Computed values

compound & symmetry & system & functional & formation enthalpy [eV] \\
\hline
SiGe & Imm2 & neutral Si vacancy, 32-atom cell, Ge-rich & DFT-PBEsol & 2.70 \\